{"formula": "LiBiTiSnO6", "sg": "R3", "case": "uniaxially strained by +2.25% along [11-20]", "xc": "PET-OMat-S (machine-learned potential)", "strain energy [meV atom⁻¹]": 0.043, "stress along the uniaxial loading direction (positive for tension) [GPa]": 0.235}
{"formula": "Bi2Te3", "case": "two-dimensional (2D) nanosheet, +2.25% in-plane biaxial strain", "xc": "PBE", "strain energy [meV atom⁻¹]": 6.119, "average in-plane stress σ_2D (+ tensile, − compressive) [N/m]": 1.373}
{"formula": "AlGa3N2P2", "sg": "P3m1", "case": "+2.4% isotropic strain within the (0001) plane", "xc": "PBEsol", "V/N [Å^3/atom]": 16.0}
{"formula": "Ge3Hf3N8", "sg": "Pm", "xc": "PBE", "remark": "doubtful: it includes the strain energy of another functional's geometry", "formation energy per atom [eV atom⁻¹]": -0.63}